DFT results

α-cristobalite SiO2(101) with a single-silanol density of 4.9 nm⁻², band of the bend of OH bonded to Si (mixed with the Si-O stretch of OH bonded to Si; motion of the slab's own bonds; the lower in wavenumber of 2 such; one mode per cell) at the reacting site after the step O-HfBr3* + H2O → O-HfBr2(OH)* + HBr (earlier: HfBr4 binds at O-H and loses Br as HBr), slab model with a cell area of 1.6 nm² / r²SCAN+rVV10 (remark: the product may have lower forms) / proportion of the band due to the named motion: 49 %